Computed values

* L12 TiPt3 [Pm-3m]: DFT (PBE) theoretical energy band gap 0.00 eV
* rhombohedral Sr2NCl [R-3m, rhombohedral]: DFT (PBE) theoretical minimum direct band gap 1.95 eV